[AFQMC on cohesion (against r2SCAN)] Ca1 H6 N3 Rb1 [C2/c]: correction by AFQMC to the cohesive energy = 0.00 eV per atom
[AFQMC on cohesion (against r2SCAN)] B2 O7 Si2 [C2]: correction by AFQMC to the cohesive energy = -0.04 eV per atom
[AFQMC on cohesion (against r2SCAN+rVV10)] B2 TlCl: correction by AFQMC to the cohesive energy = -0.03 eV per atom
[AFQMC on cohesion (against r2SCAN+rVV10)] chalcopyrite CuBSe2: correction by AFQMC to the cohesive energy = -0.18 eV per atom
[AFQMC on cohesion (against r2SCAN)] Ge1 O6 Pb1 Te1 [P312]: correction by AFQMC to the cohesive energy = 0.04 eV per atom